r²SCAN gives Ca-substituted wurtzite ZnO (25% cation-site substitution) (stress-free, one quasi-random Zn36Ca12O48 cell) (remark: not checked against measurements) a c-axis longitudinal speed of sound under open-circuit conditions of 5.93 km s⁻¹.

LAK on r2SCAN geometries predicts that a Zn atom (bonded to 4 O; 3.43 Å from the defect) at an O vacancy holding two H (charge +2; as one H on metal and a hydroxyl; the missing O was bonded to 2 Ga and 1 Zn; nearest metals Ga at 1.7 Å, Ga at 1.9 Å, In at 4.0 Å, Ga at 4.0 Å and Zn at 4.2 Å) in low-density amorphous InGaZnO4 (5.24 g/cm³) (remark: such values missed their lab check; a learned potential made the glass) has a ⁶⁷Zn NQCC (C_Q) of 23.2 MHz.